DFT results

compound & symmetry & system & functional & nearest-neighbour distance d_NN of Re (neighbour: O), charge +1 [Å] & rhenium displacement from the lattice site in the +1 charge state [Å] & nearest-neighbour distance d_NN of Re (neighbour: O), charge 0 [Å] & rhenium displacement from the lattice site in the 0 charge state [Å] & nearest-neighbour distance d_NN of Re (neighbour: O), charge -1 [Å] & rhenium displacement from the lattice site in the -1 charge state [Å] \\
\hline
YAG (Y3Al5O12) & Ia-3d & Re on Al's site, on the 16a site with 6 O neighbours at a mean 1.92 Å & hybrid DFT (HSE06) & 2.01 & 0.00 & 2.03 & 0.00 & 2.08 & 0.24 \\